[Stillinger-Weber (force field)] tetragonal ordered Cd0.5Hg0.5S [P-4m2]: Debye temperature derived from elastic moduli = 258.0 K
[DFT-PBEsol] rhombohedral InAlO3 [R3c]: Debye temperature derived from elastic moduli = 619.6 K